- Mg/Mo co-substituted Pca2₁ HfO2 (Mg on 6.25% of cation sites, Mo on 6.25% of cation sites), fully relaxed at zero stress, one Hf28Mg2Mo2O64 special quasirandom structure, uniform switching path that exchanges the polar and spacer layers: r²SCAN (remark: not checked against measurements) reaction energy of polarization switching, E_final − E_initial, without dopant rearrangement 4.5 meV per formula unit, switched charge density along c divided by two (Ps) 50.8 μC/cm²
- wurtzite AlN co-doped with Ca (16.7% of cation sites) and Zr (16.7% of cation sites), film orientation (0001), biaxial strain -3%, one Al32Ca8Zr8N48 SQS, switching path: uniform, via layered hexagonal: GGA-PBEsol (remark: not checked against measurements) reaction energy of polarization switching, E_final − E_initial, without dopant rearrangement -13.9 meV per formula unit, switched charge density along c divided by two (Ps) 127.6 μC/cm²
- Sr/Ta co-substituted Pca2₁ HfO2 (Sr on 3.12% of cation sites, Ta on 6.25% of cation sites), fully relaxed at zero stress, one Hf29Ta2SrO64 special quasirandom structure, uniform switching path that exchanges the polar and spacer layers: GGA-PBEsol (remark: not checked against measurements) reaction energy of polarization switching, E_final − E_initial, without dopant rearrangement -0.2 meV per formula unit, switched charge density along c divided by two (Ps) 54.1 μC/cm²